Simulation summary

formula	symmetry	theory	result
Pd₃Au	No. 139	r2SCAN	avg. Bader vol. (Pd) 15.0 Å3; avg. Bader vol. (Au) 17.2 Å3
Ti₂Cr₂C₃	No. 12	r2SCAN	avg. Bader vol. (Ti) 8.9 Å3; avg. Bader vol. (Cr) 10.7 Å3; avg. Bader vol. (C) 11.4 Å3